DFT (r2SCAN) gives an interstitial helium atom in perovskite CaNbO3 a binding energy of an extra helium atom to the host lattice of -1.48 eV, a change in cell volume induced by one extra helium atom of 4.7 Å3 and a change in total cell magnetisation on addition of one helium atom of 0.14 μ_B.
DFT (r2SCAN) gives an interstitial helium atom in cubic ScZr3O (Pm-3m, no. 221) a binding energy of an extra helium atom to the host lattice of -2.31 eV, a change in cell volume induced by one extra helium atom of 5.7 Å3 and a change in total cell magnetisation on addition of one helium atom of 0.00 μ_B.